First-principles data

Co2NiRuSi8 in Pmm2 | GGA-PBE (remark: doubtful: the cell and its end members may not have kept one structure) | E_mix (ref. CoNiSi4 and CoRuSi4, both Pmmn): 12.83 meV per atom